compound  symmetry  case  method  calculated band gap [eV]
Cs2SrPbCl6  P4/mmm  on the lattice of Cs2BaPbCl6  PBEsol+D3  2.66